Calculations on the aqueous cleavage of the Ge-Ge bond of GeH2(GeH3)-GeH3 (a cluster model of germanium) by HF2⁻ (3 further explicit waters, etchant at 1 mol/L, direct path with no adduct) with ωB97M-V/SMD//B3LYP-D4 (remark: this method missed its lab check) yield an electronic energy of the pre-reaction complex with respect to the separated reactants of -22.6 kJ/mol, an electronic energy of the transition state relative to the separated reactants (Ge-F forms, Ge-Ge breaks and H transfer) of 102.2 kJ/mol and an electronic energy of the post-reaction complex with respect to the separated reactants of -16.6 kJ/mol. Calculations on the aqueous cleavage of the Si-Si bond of Si(AsH2)(SiH3)(OH)-SiH3 (a cluster model of silicon with arsenic) by HF2⁻ (3 further explicit waters, etchant at 1 mol/L, associative path) with ωB97M-V/SMD//B3LYP-D4 (remark: this method missed its lab check) yield an electronic energy of the pre-reaction complex with respect to the separated reactants of -43.5 kJ/mol, an electronic energy of the Si–F bond-forming first transition state with respect to the separated reactants of -11.8 kJ/mol, an electronic energy of the first intermediate (adduct) relative to the separated reactants of -34.3 kJ/mol, a ΔE‡_elec (separated reactants → TS2, Si–Si bond rupture) of 6.9 kJ/mol, an electronic energy of the second intermediate (bond cleaved, new group on the central atom) relative to the separated reactants of 9.1 kJ/mol and an E(TS3) − E(separated reactants) for the step with 3 H transfers of 12.0 kJ/mol. With ωB97M-V/SMD//B3LYP-D4, we obtain for Si–N bond cleavage in the silicon nitride cluster model Si(NHSiH3)3-NH2 by F⁻ with NH4⁺ in aqueous solution (associative route in 1 M pre-associated etchant with 3 extra explicit solvent waters) (remark: this method missed its lab check) an electronic energy of the pre-reaction complex with respect to the separated reactants of -38.6 kJ/mol, an electronic energy of the Si–F bond-forming first transition state with respect to the separated reactants of -18.7 kJ/mol, an electronic energy ΔE of the addition intermediate referenced to the free reactants of -86.9 kJ/mol, a TS2 electronic energy (Si-N bond breaks, vs. free reactants) of -48.2 kJ/mol and an electronic energy of the post-reaction complex with respect to the separated reactants of -91.9 kJ/mol. With ωB97M-V/SMD//B3LYP-D4, we obtain for the aqueous oxidation of the Ge-H bond of GeH(SiH3)F-H (a cluster model of SiGe) by HO2⁻ (3 further explicit waters, etchant at 1 mol/L, multistep oxidation) (remark: this method missed its lab check) an electronic energy of the pre-reaction complex with respect to the separated reactants of -23.9 kJ/mol, an electronic energy ΔE of the addition intermediate referenced to the free reactants of -76.7 kJ/mol and an electronic energy of the post-reaction complex with respect to the separated reactants of -457.3 kJ/mol. With ωB97M-V/SMD//B3LYP-D4, we obtain for the cleavage of the Si–Si bond in the Si cluster model Si(OH)F2-SiH3 by aqueous F⁻ (3 extra explicit H2O, [etchant] = 1 M, associative pathway) (remark: this method missed its lab check) an electronic energy of the pre-reaction complex with respect to the separated reactants of -44.4 kJ/mol, an electronic energy of the Si–F bond-forming first transition state with respect to the separated reactants of -54.3 kJ/mol, an electronic energy of the first intermediate (adduct) relative to the separated reactants of -86.5 kJ/mol, a ΔE‡_elec (separated reactants → TS2, Si–Si bond rupture) of -6.1 kJ/mol, an electronic energy of the second intermediate (bond cleaved, new group on the central atom) relative to the separated reactants of -15.8 kJ/mol and an E(TS3) − E(separated reactants) for the step with 2 H transfers of -7.6 kJ/mol. With ωB97M-V/SMD//B3LYP-D4, we obtain for the H2O2-induced oxidation in water of the Si–Ge linkage in a Si(GeH3)3–GeH3 cluster representing SiGe (3 additional explicit water molecules, 1 M etchant, stepwise oxidation) (remark: this method missed its lab check) an electronic energy of the pre-reaction complex with respect to the separated reactants of -23.0 kJ/mol, an electronic energy of TS1 (Si–O bond formation and 2 H transfers) relative to the separated reactants of 61.8 kJ/mol, an electronic energy ΔE of the addition intermediate referenced to the free reactants of 59.8 kJ/mol, an electronic energy of the second transition state relative to the separated reactants (Ge-O forms, Si-Ge breaks and O-O breaks) of 84.4 kJ/mol and an electronic energy of the post-reaction complex with respect to the separated reactants of -439.9 kJ/mol. With ωB97M-V/SMD//B3LYP-D4, we obtain for rupture of the silicon–carbon bond of the low-k organosilicate model compound SiF3-CH3 by HF in an aqueous medium (6 extra explicit H2O, [etchant] = 1 M, associative pathway) (remark: this method missed its lab check) an electronic energy of the pre-reaction complex with respect to the separated reactants of -21.1 kJ/mol, an electronic energy ΔE of transition state 1 (hydrogen transfer and Si–F bond formation) referenced to the free reactants of -17.1 kJ/mol, an electronic energy of the first intermediate (adduct) relative to the separated reactants of -52.1 kJ/mol, a ΔEel(TS2, Si–O formation) vs. separated reactants of -6.8 kJ/mol, a ΔE_elec of INT2 (adduct) vs. separated reactants of -32.9 kJ/mol and an Eel(TS3, Si–C breaking and H transfer) − Eel(separated reactants) of 74.9 kJ/mol. Calculations on Si–N bond cleavage in SiF3-N(SiH3)2 (a silicon nitride cluster model) by HF2⁻ with NH4⁺ in aqueous solution (associative route in 1 M pre-associated etchant with 3 extra explicit solvent waters) with ωB97M-V/SMD//B3LYP-D4 (remark: this method missed its lab check) yield an electronic energy of the pre-reaction complex with respect to the separated reactants of -29.3 kJ/mol, an electronic energy of the Si–F bond-forming first transition state with respect to the separated reactants of -32.9 kJ/mol, an electronic energy of the first intermediate (adduct) relative to the separated reactants of -87.1 kJ/mol, an electronic energy of the second transition state relative to the separated reactants (Si-F forms and H transfer) of -63.0 kJ/mol, a ΔE_elec of INT2 (adduct) vs. separated reactants of -91.5 kJ/mol and an E(TS3) − E(separated reactants) for the step with 2 H transfers of -81.3 kJ/mol. Calculations on the rupture of the SiF-Si backbond by HF2⁻ in an aqueous medium at a dimer of Si(100) modeled as a Si9 cage with H termination (3 extra explicit H2O, [etchant] = 1 M, associative pathway) with ωB97M-V/SMD//B3LYP-D4 (remark: this method missed its lab check) yield an electronic energy of the pre-reaction complex with respect to the separated reactants of -22.5 kJ/mol, an electronic energy of the Si–F bond-forming first transition state with respect to the separated reactants of -18.0 kJ/mol, an electronic energy of the first intermediate (adduct) relative to the separated reactants of -33.9 kJ/mol, an electronic energy of the second intermediate (bond cleaved, new group on the central atom) relative to the separated reactants of 3.7 kJ/mol, an electronic energy of the third intermediate relative to the separated reactants (with the bond broken and a new group on the center) of -17.3 kJ/mol and an electronic energy of the fourth transition state relative to the separated reactants (2 H transfers) of -9.9 kJ/mol. Calculations on the Sn–O bond-breaking reaction of HF with the Sn(CH3)(OH)2-OSn(OH)2CH3 cluster (Sn-oxo photoresist model) in water (3 additional explicit water molecules, 1 M etchant, pathway in which the metal first binds the incoming group) with ωB97M-V/SMD//B3LYP-D4 (remark: this method missed its lab check; includes the metal's uptake of water; the metal may hold too few waters; forms with a further bridge, which can be much lower, were left out) yield an electronic energy of the pre-reaction complex with respect to the separated reactants of -64.6 kJ/mol, an electronic energy of the Sn–F bond-forming first transition state with respect to the separated reactants of -65.0 kJ/mol, a relative electronic energy of IM1 with the bond uncleaved and a new non-water group on the metal center (separated reactants as zero) of -107.1 kJ/mol, an electronic energy of the transition state involving 2 hydrogen transfers (TS2) referenced to the infinitely separated reactants of -60.9 kJ/mol, an Eel(INT2) − Eel(separated reactants) with the bond intact and a new non-H2O ligand on the metal of -114.2 kJ/mol and an E(TS3) − E(separated reactants) for the step with 3 H transfers of -64.0 kJ/mol. With ωB97M-V/SMD//B3LYP-D4, we obtain for the aqueous cleavage of the Si-N bond of Si(NH2)3-NHSi(NH2)3 (a cluster model of silicon nitride) by acid hydrolysis with H3O⁺ (3 further explicit waters, etchant at 1 mol/L, associative path) (remark: this method missed its lab check) an electronic energy of the pre-reaction complex with respect to the separated reactants of -120.3 kJ/mol, an electronic energy of the Si–O bond-forming first transition state with respect to the separated reactants of -102.3 kJ/mol, an electronic energy of the first intermediate (adduct) relative to the separated reactants of -123.2 kJ/mol, an electronic energy of TS2 (H transfer) relative to the separated reactants of -116.5 kJ/mol, a ΔE_elec of INT2 (adduct) vs. separated reactants of -152.2 kJ/mol and a third-step (H transfer) transition-state electronic energy relative to the reactants at infinite separation of -124.2 kJ/mol. Calculations on the reaction of HF2⁻(aq) with the low-k SiOCH model cluster Si(CH3)2(OH)-OSi(OH)3 that cleaves the Si–O bond (microsolvated by 3 additional H2O, c(etchant) = 1 mol/L, direct path without an adduct) with ωB97M-V/SMD//B3LYP-D4 (remark: this method missed its lab check) yield an electronic energy of the pre-reaction complex with respect to the separated reactants of -73.9 kJ/mol, an electronic energy of the transition state relative to the separated reactants (Si-F forms, Si-O breaks and H transfer) of 19.2 kJ/mol and an electronic energy of the post-reaction complex with respect to the separated reactants of -69.0 kJ/mol. With ωB97M-V/SMD//B3LYP-D4, we obtain for the cleavage of the Si–Si bond in the Si cluster model SiH2(OH)-SiF3 by aqueous F⁻ (3 extra explicit H2O, [etchant] = 1 M, associative pathway) (remark: this method missed its lab check) an electronic energy of the pre-reaction complex with respect to the separated reactants of -59.8 kJ/mol, an electronic energy of the Si–F bond-forming first transition state with respect to the separated reactants of -48.3 kJ/mol, an electronic energy of the first intermediate (adduct) relative to the separated reactants of -79.6 kJ/mol, a ΔE‡_elec (separated reactants → TS2, Si–Si bond rupture) of -75.2 kJ/mol, an electronic energy of the second intermediate (bond cleaved, new group on the central atom) relative to the separated reactants of -89.1 kJ/mol and an electronic energy of the third intermediate relative to the separated reactants (with the bond broken and a new group on the center) of -92.3 kJ/mol. With ωB97M-V/SMD//B3LYP-D4, we obtain for aqueous H2O2/F⁻ oxidation of the Ge-Si bond in a Ge(SiH3)(OH)2-SiH3 cluster representing SiGe (3 additional explicit water molecules, 1 M preassociated etchant, stepwise oxidation) (remark: this method missed its lab check) an electronic energy of the pre-reaction complex with respect to the separated reactants of -47.5 kJ/mol, an electronic energy of the first intermediate relative to the separated reactants (with the bond whole) of -49.0 kJ/mol, an electronic energy of the second transition state relative to the separated reactants (Si-O forms, Ge-Si breaks and H transfer) of -10.6 kJ/mol, an electronic energy of the second intermediate relative to the separated reactants (with the bond broken and nothing in its place) of -60.5 kJ/mol, an electronic energy of the third saddle point (Si-F breaking) relative to the separated-reactant limit of -11.6 kJ/mol and an electronic energy of the third intermediate relative to the separated reactants (with the bond broken and nothing in its place) of -36.8 kJ/mol. Calculations on aqueous-phase Ge–H scission of GeH3-H by HF (microsolvated by 3 additional H2O, c(etchant) = 1 mol/L, direct path without an adduct) with ωB97M-V/SMD//B3LYP-D4 (remark: this method missed its lab check) yield an electronic energy of the pre-reaction complex with respect to the separated reactants of -13.1 kJ/mol, an electronic energy of the transition state relative to the separated reactants (Ge-F forms, Ge-H breaks and 4 H transfers) of 103.3 kJ/mol and an electronic energy of the post-reaction complex with respect to the separated reactants of -8.0 kJ/mol. Calculations on aqueous Si-O scission with HF as the etching species (Si(OSiH3)2F-OSiH3 cluster for SiO2) (3 extra explicit H2O, [etchant] = 1 M, associative pathway) with ωB97M-V/SMD//B3LYP-D4 (remark: this method missed its lab check) yield an electronic energy of the pre-reaction complex with respect to the separated reactants of -30.7 kJ/mol, an electronic energy ΔE of transition state 1 (hydrogen transfer and Si–F bond formation) referenced to the free reactants of -30.9 kJ/mol, an electronic energy ΔE of the addition intermediate referenced to the free reactants of -40.1 kJ/mol, an E_elec(TS2, Si–O breaking and H transfer) − E_elec(separated reactants) of -17.0 kJ/mol and an electronic energy of the post-reaction complex with respect to the separated reactants of -34.1 kJ/mol. Calculations on the aqueous silicon nitride etch step in which water breaks the Si-N bond of the model cluster SiF3-N(SiH3)2 with the help of F⁻ (3 extra explicit H2O, [etchant] = 1 M, associative pathway) with ωB97M-V/SMD//B3LYP-D4 (remark: this method missed its lab check) yield an electronic energy of the pre-reaction complex with respect to the separated reactants of -29.8 kJ/mol, an electronic energy of the first intermediate (adduct) relative to the separated reactants of -107.7 kJ/mol, a ΔEel(TS2, Si–O formation) vs. separated reactants of -84.2 kJ/mol, a ΔE_elec of INT2 (adduct) vs. separated reactants of -106.1 kJ/mol, an E(TS3) − E(separated reactants) for the step with 2 H transfers of -60.5 kJ/mol and an electronic energy of adduct INT3 minus the sum of the electronic energies of the isolated reactants of -61.9 kJ/mol. With ωB97M-V/SMD//B3LYP-D4, we obtain for the aqueous cleavage of the Hf-O bond of Hf(OH)3-OTi(OH)3 (a cluster model of doped or mixed HfO2) by HF with H3O⁺ (3 additional explicit water molecules, 1 M preassociated etchant, incoming ligand binds to the metal first) (remark: this method missed its lab check; includes the metal's uptake of water; the metal may hold too few waters; forms with a further bridge, which can be much lower, were left out) an electronic energy of the pre-reaction complex with respect to the separated reactants of -176.1 kJ/mol, an electronic energy of the Hf–F bond-forming first transition state with respect to the separated reactants of -152.9 kJ/mol, a relative electronic energy of IM1 with the bond uncleaved and a new non-water group on the metal center (separated reactants as zero) of -226.7 kJ/mol, an electronic energy of the transition state involving 2 hydrogen transfers (TS2) referenced to the infinitely separated reactants of -170.3 kJ/mol, an Eel(INT2) − Eel(separated reactants) with the bond intact and a new non-H2O ligand on the metal of -193.1 kJ/mol and an electronic energy of the post-reaction complex with respect to the separated reactants of -184.7 kJ/mol. Calculations on Si–N bond cleavage by aqueous OH⁻ in the silicon nitride cluster model Si(NHSiH3)2F-NHSiH3 (3 extra explicit H2O, [etchant] = 1 M, associative pathway) with ωB97M-V/SMD//B3LYP-D4 (remark: this method missed its lab check) yield an electronic energy of the pre-reaction complex with respect to the separated reactants of -30.9 kJ/mol, an electronic energy ΔE of transition state 1 (hydrogen transfer and Si–O bond formation) referenced to the free reactants of -20.8 kJ/mol, an electronic energy of the first intermediate (adduct) relative to the separated reactants of -99.0 kJ/mol, an electronic energy of TS2 (H transfer) relative to the separated reactants of -56.6 kJ/mol, a ΔE_elec of INT2 (adduct) vs. separated reactants of -60.4 kJ/mol and an Eel(TS3, Si–N breaking and H transfer) − Eel(separated reactants) of -50.7 kJ/mol. Calculations on the aqueous cleavage of the Si-O bond of Si(OH)3-OCH3 (a cluster model of deposited SiO2) by acid hydrolysis with H3O⁺ (3 further explicit waters, etchant at 1 mol/L, associative path) with ωB97M-V/SMD//B3LYP-D4 (remark: this method missed its lab check; probably too high, as the hydronium must stay beside the bond) yield an electronic energy of the pre-reaction complex with respect to the separated reactants of -43.5 kJ/mol, an electronic energy ΔE of transition state 1 (hydrogen transfer and Si–O bond formation) referenced to the free reactants of -3.0 kJ/mol, an electronic energy ΔE of the addition intermediate referenced to the free reactants of -12.0 kJ/mol, an E_elec(TS2, Si–O breaking and H transfer) − E_elec(separated reactants) of -3.3 kJ/mol and an electronic energy of the post-reaction complex with respect to the separated reactants of -45.0 kJ/mol. With ωB97M-V/SMD//B3LYP-D4, we obtain for the aqueous cleavage of the Si-O bond of Si(OSi(OH)3)F2-OSi(OH)3 (a cluster model of SiO2) by HF (3 further explicit waters, etchant at 1 mol/L, associative path) (remark: this method missed its lab check) an electronic energy of the pre-reaction complex with respect to the separated reactants of -49.9 kJ/mol, an electronic energy ΔE of transition state 1 (hydrogen transfer and Si–F bond formation) referenced to the free reactants of -31.8 kJ/mol, an electronic energy of the first intermediate (adduct) relative to the separated reactants of -63.8 kJ/mol, an electronic energy of TS2 (H transfer) relative to the separated reactants of -40.2 kJ/mol, a ΔE_elec of INT2 (adduct) vs. separated reactants of -43.2 kJ/mol and an electronic energy of the third saddle point (Si-O breaking) relative to the separated-reactant limit of -38.2 kJ/mol. Calculations on Si–O bond cleavage in SiH3–OSiH3 (HSQ cluster model) by H2O in aqueous solution (pure water, 3 explicit water molecules added, via the associative pathway) with ωB97M-V/SMD//B3LYP-D4 (remark: this method missed its lab check) yield an electronic energy of the pre-reaction complex with respect to the separated reactants of -18.1 kJ/mol, an electronic energy of TS1 (Si–O bond formation and 2 H transfers) relative to the separated reactants of 42.8 kJ/mol, an electronic energy ΔE of the addition intermediate referenced to the free reactants of 42.0 kJ/mol, an Eel(TS2, Si–O breaking and 2 H transfers) − Eel(separated reactants) of 43.4 kJ/mol and an electronic energy of the post-reaction complex with respect to the separated reactants of -12.2 kJ/mol. With ωB97M-V/SMD//B3LYP-D4, we obtain for the oxidation of Ge(SiH3)(OH)2-SiH3 (cluster representation of SiGe) at its Ge–Si bond by the aqueous H2O2/H3O⁺ system (3 additional explicit water molecules, 1 M preassociated etchant, stepwise oxidation) (remark: this method missed its lab check) an electronic energy of the pre-reaction complex with respect to the separated reactants of -54.0 kJ/mol, an electronic energy of TS1 (Si–O bond formation and 2 H transfers) relative to the separated reactants of 18.0 kJ/mol, an electronic energy of the first intermediate relative to the separated reactants (with the bond whole) of 15.0 kJ/mol, a TS2 electronic energy (Ge-Si bond breaks, vs. free reactants) of 23.5 kJ/mol, an electronic energy of the second intermediate relative to the separated reactants (with the bond broken and nothing in its place) of -64.2 kJ/mol and an electronic energy of the third transition state relative to the separated reactants (Ge-O forms, O-O breaks and 2 H transfers) of 10.7 kJ/mol. With ωB97M-V/SMD//B3LYP-D4, we obtain for the aqueous cleavage of the Si-N bond of Si(OPO(OH)2)(OH)2-NHSiH3 (a cluster model of nitride in phosphoric acid) by F⁻ (3 extra explicit H2O, [etchant] = 1 M, associative pathway) (remark: this method missed its lab check) an electronic energy of the pre-reaction complex with respect to the separated reactants of -103.0 kJ/mol, an electronic energy ΔE of transition state 1 (hydrogen transfer and Si–F bond formation) referenced to the free reactants of -85.7 kJ/mol, an electronic energy of the first intermediate (adduct) relative to the separated reactants of -121.6 kJ/mol, an electronic energy of the transition state involving 2 hydrogen transfers (TS2) referenced to the infinitely separated reactants of -81.9 kJ/mol, a ΔE_elec of INT2 (adduct) vs. separated reactants of -137.8 kJ/mol and an electronic energy of the third saddle point (Si-N breaking) relative to the separated-reactant limit of -119.2 kJ/mol. With ωB97M-V/SMD//B3LYP-D4, we obtain for the aqueous cleavage of the Si-N bond of Si(OH)3-N(SiH3)2 (a cluster model of silicon nitride) by water (helped by ethylenediamine) (3 further explicit waters, etchant at 1 mol/L, associative path) (remark: this method missed its lab check) an electronic energy of the pre-reaction complex with respect to the separated reactants of -68.9 kJ/mol, an electronic energy ΔE of transition state 1 (hydrogen transfer and Si–O bond formation) referenced to the free reactants of -19.5 kJ/mol, an electronic energy of the first intermediate (adduct) relative to the separated reactants of -52.4 kJ/mol, an electronic energy of TS2 (H transfer) relative to the separated reactants of -7.4 kJ/mol, a ΔE_elec of INT2 (adduct) vs. separated reactants of -27.4 kJ/mol and an Eel(TS3, Si–N breaking and H transfer) − Eel(separated reactants) of -15.2 kJ/mol. Calculations on the oxidation of the Ge–Si bond in the SiGe cluster model GeH2(SiH3)-SiH3 by HO2⁻ in water (1 further explicit water, etchant at 1 mol/L, multistep oxidation) with ωB97M-V/SMD//B3LYP-D4 (remark: this method missed its lab check; with so few waters the separated reactants lie too high, so the etchant seems too reactive) yield an electronic energy of the pre-reaction complex with respect to the separated reactants of -16.3 kJ/mol, an electronic energy of the Si–O bond-forming first transition state with respect to the separated reactants of -14.9 kJ/mol, an electronic energy of the intermediate relative to the separated reactants (with the bond whole) of -47.1 kJ/mol, an electronic energy of the second transition state relative to the separated reactants (Ge-O forms, Ge-Si breaks and O-O breaks) of -12.1 kJ/mol and an electronic energy of the post-reaction complex with respect to the separated reactants of -472.1 kJ/mol. With ωB97M-V/SMD//B3LYP-D4, we obtain for the aqueous cleavage of the Si-Ge bond of SiH2(GeH3)-GeH3 (a cluster model of SiGe) by water (helped by ethylenediamine) (3 further explicit waters, etchant at 1 mol/L, associative path) (remark: this method missed its lab check) an electronic energy of the pre-reaction complex with respect to the separated reactants of -28.9 kJ/mol, an electronic energy of the Si–O bond-forming first transition state with respect to the separated reactants of 12.8 kJ/mol, an electronic energy of the first intermediate (adduct) relative to the separated reactants of -12.8 kJ/mol, an electronic energy of the second intermediate (bond cleaved, new group on the central atom) relative to the separated reactants of -18.7 kJ/mol, a third-step (H transfer) transition-state electronic energy relative to the reactants at infinite separation of 3.6 kJ/mol and an electronic energy of the post-reaction complex with respect to the separated reactants of -84.9 kJ/mol. Calculations on H3PO4 attack on SiH2(OH)–OSiH3 (molecular model of hydridosilsesquioxane) in water with cleavage of the Si–O bond (3 extra explicit H2O, [etchant] = 1 M, associative pathway) with ωB97M-V/SMD//B3LYP-D4 (remark: this method missed its lab check) yield an electronic energy of the pre-reaction complex with respect to the separated reactants of -43.7 kJ/mol, an electronic energy of the Si–O bond-forming first transition state with respect to the separated reactants of -10.0 kJ/mol, an electronic energy ΔE of the addition intermediate referenced to the free reactants of -12.2 kJ/mol, an E_elec(TS2, Si–O breaking and H transfer) − E_elec(separated reactants) of 0.3 kJ/mol and an electronic energy of the post-reaction complex with respect to the separated reactants of -33.3 kJ/mol. With ωB97M-V/SMD//B3LYP-D4, we obtain for the cleavage of the B–O bond in the borosilicate glass model cluster B(OH)2–OSi(OH)3 by aqueous H3PO4 in the presence of H3O⁺ (associative route in 1 M pre-associated etchant with 3 extra explicit solvent waters) (remark: this method missed its lab check) an electronic energy of the pre-reaction complex with respect to the separated reactants of -51.6 kJ/mol, an electronic energy of the B–O bond-forming first transition state with respect to the separated reactants of -23.7 kJ/mol, an electronic energy of the first intermediate (adduct) relative to the separated reactants of -35.5 kJ/mol, an electronic energy of TS2 (H transfer) relative to the separated reactants of -9.2 kJ/mol, a ΔE_elec of INT2 (adduct) vs. separated reactants of -15.7 kJ/mol and an electronic energy of the third saddle point (B-O breaking) relative to the separated-reactant limit of -18.3 kJ/mol. With ωB97M-V/SMD//B3LYP-D4, we obtain for the aqueous cleavage of the In-N bond of In(OH)2(H2O)-NHIn(OH)2(H2O) (a cluster model of InN) by HF (3 further explicit waters, etchant at 1 mol/L, a path on which the metal first binds the new group) (remark: this method missed its lab check; includes the metal's uptake of water; the metal may hold too few waters; forms with a further bridge, which can be much lower, were left out) an electronic energy of the pre-reaction complex with respect to the separated reactants of -122.7 kJ/mol, an electronic energy of the In–F bond-forming first transition state with respect to the separated reactants of -105.3 kJ/mol, a ΔE_elec (separated reactants → INT, bond intact, new metal-bound group other than H2O) of -138.2 kJ/mol, an E_elec(TS2, In–N breaking and H transfer) − E_elec(separated reactants) of -64.4 kJ/mol and an electronic energy of the post-reaction complex with respect to the separated reactants of -129.4 kJ/mol. Calculations on silicon–carbon bond cleavage by the F⁻ ion in water for SiC or SiCO modeled as the cluster Si(OH)3-CH2SiH3 (2 extra explicit H2O, [etchant] = 1 M, associative pathway) with ωB97M-V/SMD//B3LYP-D4 (remark: this method missed its lab check) yield an electronic energy of the pre-reaction complex with respect to the separated reactants of -67.2 kJ/mol, an electronic energy of the Si–F bond-forming first transition state with respect to the separated reactants of -26.4 kJ/mol, an electronic energy ΔE of the addition intermediate referenced to the free reactants of -45.6 kJ/mol, an E_elec(TS2, Si–C breaking and H transfer) − E_elec(separated reactants) of 62.7 kJ/mol and an electronic energy of the post-reaction complex with respect to the separated reactants of -118.2 kJ/mol. Calculations on the aqueous cleavage of the Si-N bond of Si(OSi(OH)3)(OH)2-NHSiH3 (a cluster model of nitride with silica on it) by HF (3 extra explicit H2O, [etchant] = 1 M, associative pathway) with ωB97M-V/SMD//B3LYP-D4 (remark: this method missed its lab check) yield an electronic energy of the pre-reaction complex with respect to the separated reactants of -54.2 kJ/mol, an electronic energy of the Si–F bond-forming first transition state with respect to the separated reactants of -41.0 kJ/mol, an electronic energy ΔE of the addition intermediate referenced to the free reactants of -100.8 kJ/mol, a TS2 electronic energy (Si-N bond breaks, vs. free reactants) of -81.0 kJ/mol and an electronic energy of the post-reaction complex with respect to the separated reactants of -104.7 kJ/mol.